DFT results

Calculations on the etch step (*Si)GeH2(OH) + H2O(g) → *SiH + GeH2(OH)2(g) (H2O breaking the last Ge-Si back bond) on Si(111):H (1 H per top Si) (cell area 1.15 nm²) with transition-state theory on HSE06-D3(BJ)//r2SCAN+rVV10 with a CCSD(T) cluster correction (remark: r2SCAN+rVV10 missed its lab check on barriers; the reference surface relaxed to a lower form) yield a log10 of the elementary-step rate per free surface site in s⁻¹ from the gas at p = 1 Torr and T = 25 °C of -26.1, a log10 of the elementary-step rate per free surface site in s⁻¹ from the gas at p = 1 Torr and T = 250 °C of -13.9, a log10 of the elementary-step rate per free surface site in s⁻¹ from the gas at p = 1 Torr and T = 600 °C of -7.3, a log₁₀[k(25 °C)/s⁻¹] for reaction from the adsorbed complex of -21.3, a log₁₀[k(250 °C)/s⁻¹] for reaction from the adsorbed complex of -7.3 and a log₁₀[k(600 °C)/s⁻¹] for reaction from the adsorbed complex of 0.1.
With r2SCAN+rVV10, we obtain for the band of the Hf-O stretch of OH bonded to Hf (the 3rd highest in wavenumber of 3 such; 2 modes per cell) at the reacting site before the step Hf-O-H* + HfCl4 → Hf-O-HfCl3* + HCl (earlier: HfCl4 binds at O-H and loses Cl as HCl, then H2O replaces the grafted group's Cl with OH, releasing HCl (three times)) on (101)-oriented alpha-cristobalite SiO₂ with 4.9 Q3 Si-OH surface sites per nm² (1.6 nm² surface cell) (remark: not checked against measurements) a surface-normal component of the infrared intensity per cell of 14 km/mol.
With HSE06 (partly with r2SCAN force constants) + T-matrix and Boltzmann transport, we obtain for phosphorus vacancies in gallium monophosphide (defects of charge +1, ignoring scattering from mobile carriers) (remark: the same calculation in r2SCAN missed its lab check on dopants that give free carriers; the defect's scattering is probably a little low; rough, as it's largely extrapolated to long waves; a lower structure may have been missed; this charge state may not be the stable one; rough, as an atom is too loosely held to be harmonic) a κ_ph (T = 300 K, n_def = 1 × 10²¹ cm⁻³) of 8.38 W/(m K).
Calculations on Ge–Ge bond oxidation in Ge(GeH₃)₃-GeH₃ (a germanium cluster model) by H₂O₂ in aqueous solution (3 extra explicit waters, c(etchant) = 1 mol/L, oxidation in one step) with ωB97M-V/C-PCM//B3LYP-D4 (remark: this method missed its lab check; the change with temperature is unreliable; B3LYP-D4 and ωB97M-V disagree, so the saddle may be misplaced; probably too high, as this functional overestimates saddles with a long O-O bond; ωB97M-V's barriers for Ge and SiGe are far above those from measured etch rates) yield a common logarithm of the transition-state theory (TST) rate per bond per second in 1 molar etchant at 80 °C of -15.7.
With rev-vdW-DF2, we obtain for a 4-layer stack of InSe in AbbA BccB AbbA BaaB stacking (stacking order: bottom → top, anions: uppercase) (remark: not checked against measurements) a calculated electronic band gap of 0.60 eV.
Calculations on the gas-phase dissociative electron attachment e⁻ + InMe2(NHtBu) → InMe2⁻ + NHtBu with PBE0-D3(BJ)//ωB97X-D3(BJ) (remark: not checked against measurements) yield a thermochemical threshold E_th(0 K) of 1.70 eV.
With RPBE, we obtain for a single Mo adatom on Cu(100) with Pd in a quarter of its top layer (remark: not checked against measurements; the added element's arrangement is assumed) a lowest hopping diffusion barrier of 0.465 eV and a surface exchange barrier of 0.584 eV.
With transition-state theory on r2SCAN+rVV10, we obtain for the reaction Mo(PhEt)2 → C16H19Mo* + H* (by C-H scission, on the surface's metal atoms; Mo(PhEt)2 = bis(ethylbenzene)molybdenum) at a full inhibitor layer of butanethiol (bound by BuSH → C4H9S* + ½ H2; 5.6 per nm²), less one molecule per cell, on bare TiN(100) (1.78 nm² cell, gas at 10 Pa) (remark: not checked against measurements; a structure isn't fully relaxed; from a constrained structure, not a true saddle; its electronic state is in doubt; the final products' energy is unknown; the reference layer relaxed to a lower form; with estimated vibrations) a log₁₀ of the net reaction rate per surface site (s⁻¹) at 150 °C, side reactions ignored of -34.5, a log₁₀ of the net reaction rate per surface site (s⁻¹) at 250 °C, side reactions ignored of -28.2 and a log₁₀ of the net reaction rate per surface site (s⁻¹) at 350 °C, side reactions ignored of -24.0.
Calculations on the reaction Ti(N(CH3)2)4* → Ti(N(CH3)2)3* + N(CH3)2* on Si-terminated C49-TiSi2(021) (axes a < c < b) with harmonic transition-state theory on RPBE//rev-vdW-DF2 yield a common logarithm of the rate constant of the back reaction in s⁻¹ per site, at 300 °C and unit coverages of 0.7 and a log10 of the reaction probability per gas-surface collision at 300 °C of -20.7.
With r2SCAN-D4//ωB97X-D3(BJ), we obtain for the reaction AlFI₂(g) + e⁻ → AlI₂⁺(g) + F⁻(g) + e⁻ (remark: not checked against measurements) a thermochemical threshold E_th(0 K) of 10.32 eV.
Calculations on the reaction Li* + F* + Hhfac(g) → Li(hfac)* + HF(g) at a top Li atom (originally bonded to 5 F) on LiF(100) (1.18 nm² cell) with HSE06-D3(BJ)//r2SCAN+rVV10 (remark: not checked against measurements) yield a ΔE of ligand uptake of 0.49 eV.
With r2SCAN+rVV10, we obtain for w-AlN:(Ca,O) with Ca substituting 4.17% of cations and O substituting 4.17% of anions (zero stress, single Al₄₆Ca₂N₄₆O₂ SQS, monodomain state) an e33^clamped-ion of -0.42 C/m², an e33, ionic part of 2.02 C/m² and a clamped-ion elastic stiffness C33 of 447 GPa.
With HSE06 on r2SCAN geometries, we obtain for an O atom (bonded to 2 In, 1 Ga and 1 Zn at 1.82 to 2.45 Å) in amorphous 2:1:1 indium-gallium-zinc oxide (quenched sample no. 5, free of defects) (remark: such values missed their lab check; a learned potential made the glass; the sign means little, as η is near 1) an oxygen-17 quadrupolar coupling C_Q of 2.94 MHz.
Calculations on the reaction Ru(EtCp)2 → C14H17Ru* + H* (by C-H scission; Ru(EtCp)2 = bis(ethylcyclopentadienyl)ruthenium) at a full inhibitor layer of 2,2,6,6-tetramethyl-3,5-heptanedione (enol) (bound by Hthd → C11H19O2* + ½ H2; 1.9 per nm²) on Ru (0001), bare (surface cell area 1.57 nm², p = 10 Pa) with transition-state theory on rev-vdW-DF2//r2SCAN+rVV10 (remark: not checked against measurements; an unconfirmed saddle; assumes that the H is carried off; with estimated vibrations) yield a log₁₀ of the net reaction rate per surface site (s⁻¹) at 150 °C, side reactions ignored of -13.9, a log₁₀ of the net reaction rate per surface site (s⁻¹) at 250 °C, side reactions ignored of -11.9 and a log₁₀ of the net reaction rate per surface site (s⁻¹) at 350 °C, side reactions ignored of -10.2.
With r2SCAN, we obtain for a Mo atom (bonded to 1 O at 2.41 Å and 10 Mo at 2.60 to 3.25 Å; in the electrode's outer plane) in a stack of a-Al₂O₃ between molybdenum (110) contacts (remark: one small model of the interface; the stack has a lower, rebuilt form) a Bader partial charge q of molybdenum (ground state) of 0.20 e.
With r2SCAN+rVV10, we obtain for an unsupported 8-cation-layer (111) slab cleaved from ferroelectric o-HfO₂ (Pca21) (c as the polar axis, uptake of 4 H₂O per surface in a 45 Å² cell) (remark: not checked against measurements) a deviation of the cation interplanar spacing d_1,2 from its bulk value (planes indexed from the surface with positive polarization charge) of 0.9 %, a deviation of the cation interplanar spacing d_2,3 from its bulk value (planes indexed from the surface with positive polarization charge) of 0.8 %, a deviation of the cation interplanar spacing d_3,4 from its bulk value (planes indexed from the surface with positive polarization charge) of 0.7 %, a deviation of the cation interplanar spacing d_4,5 from its bulk value (planes indexed from the surface with positive polarization charge) of 0.7 %, a deviation of the cation interplanar spacing d_5,6 from its bulk value (planes indexed from the surface with positive polarization charge) of 0.8 % and a deviation of the cation interplanar spacing d_6,7 from its bulk value (planes indexed from the surface with positive polarization charge) of 0.7 %.